InGaZnO4 (amorphous), In atom (neighbours O at 2.02, 2.02, 2.10 and 2.21 Å; H at 2.12 Å; nearest metal Zn at 2.93 Å; 2.12 Å from the defect) at an O vacancy holding two H (charge +1; as two H on metals; the missing O was bonded to 2 In, 1 Ga and 1 Zn; nearest metals In at 2.1 Å, Zn at 2.2 Å, Ga at 2.3 Å, In at 2.7 Å and Zn at 3.1 Å); LAK on r2SCAN geometries (remark: a learned potential made the glass; the structure isn't a minimum in HSE06; this form is never the stable one in HSE06); net s spin on the atom (in its PAW sphere) -0.005 electrons; net p spin on the atom (in its PAW sphere) -0.003 electrons; net d spin on the atom (in its PAW sphere) 0.006 electrons